Computed values

Within PBEsol ΔSCF on r2SCAN+rVV10 geometries, a surface Zn atom (bonded to H and 3 O; 1.6 Å below the adsorbate-free surface's top heavy atom) beside intact adsorbed SiH3(NiPr2) on clean a-InGaZnO4 slab (coverage = 0.86/nm2) (remark: its lab check passed, but had no case like this; one small patch, and a learned potential made the glass; partly dissociated, with a bond stretched by over 18%; at best metastable, as a reacted form is lower; a bond of the surface opens) is found to have a core-level Zn 2p3/2 binding-energy shift (relative to the substrate's own line) of 0.13 eV.
Within HSE06 ΔSCF on r2SCAN+rVV10 geometries, a surface Zn atom (bonded to 4 O; 1.3 Å below the adsorbate-free surface's top heavy atom; one of 2 alike) beside reacted HBr (split into Br (on Zn) and H (on O)) on hydroxylated w-ZnO(0001) with a bridging OH coverage of 5.6 nm⁻² (coverage = 0.92/nm2) (remark: its lab check passed, but had no case like this; the slab has an unscreened polarization field; the slab's own field lowers the top's lines by roughly 0.2 eV against the substrate's; other products may be lower) is found to have a core-level Zn 2p3/2 binding-energy shift (relative to the substrate's own line) of 0.56 eV.